{"compound": "solid Ni(C12H28NP2Se)2 (C12H28NP2Se has SMILES CC(C)P(N=P([Se-])(C(C)C)C(C)C)C(C)C)", "system": "molecular crystal in the P21/c structure, primitive cell of 2 formula units", "method": "r2SCAN+rVV10//rev-vdW-DF2", "remark": "the same calculation in rev-vdW-DF2 missed its lab check on differences between like compounds", "static sublimation energy (no vibrations) [kJ/mol]": 201.1, "sublimation enthalpy at 298 K [kJ/mol]": 198.4}
{"compound": "bare ruthenium(0001)", "system": "reaction Hf(NMe2)4 → Hf(NMe2)3* + NMe2* (Hf(NMe2)4 = tetrakis(dimethylamido)hafnium), lateral cell area 1.01 nm², under 10 Pa of gas", "method": "transition-state theory on r2SCAN+rVV10", "remark": "this method missed its lab check on sticking probabilities; crowded by its periodic images; the product can fall back, so it assumes a further step that takes 1 s; with estimated vibrations", "log10 of the net rate per site in s⁻¹, ignoring competing reactions (150 °C)": 0.4, "log10 of the net rate per site in s⁻¹, ignoring competing reactions (250 °C)": 0.3, "log10 of the net rate per site in s⁻¹, ignoring competing reactions (350 °C)": 0.2, "log10 of the net rate per site in s⁻¹, ignoring competing reactions (450 °C)": 0.2}